According to r²SCAN, palladium hopping between interstitial positions in yttrium(III) oxide (Y₂O₃) in #206 (bixbyite, q = 0) has a migration barrier (in all three dimensions) of 0.41 eV. According to r²SCAN, nickel hopping between interstitial positions in magnesia (MgO) in #225 (rock-salt, q = 0) has a migration barrier (in all three dimensions) of 0.57 eV. At the r2SCAN on a learned potential's paths level, Al migration by the interstitial mechanism in Al in Fm-3m (path: the easiest) shows a migration barrier of 0.17 eV. At the r2SCAN on a learned potential's paths level, V_In migration in Rh2O3(II)-type indium sesquioxide (ion charge: 3, path: the easiest) shows a migration barrier of 0.92 eV. At the r²SCAN level, hydrogen hopping between interstitial positions in titania (TiO₂) (anatase, q = +1) (remark: this method missed its lab check) shows a migration barrier (within the (0 0 1) plane) of 0.50 eV. At the r²SCAN level, gold hopping between interstitial positions in carbon (C) in #227 (diamond-cubic, q = -1) shows a migration barrier (in all three dimensions) of 7.44 eV. According to HSE, manganese hopping between interstitial positions in SiGe in #216 (ordered zinc-blende, q = +1, unpaired electrons: 4) has a migration barrier (in all three dimensions) of 0.55 eV. At the r²SCAN level, Mg migration by the interstitial mechanism in BAs in F-43m (zinc-blende, charge +2) shows a migration barrier (in all three dimensions) of 2.10 eV.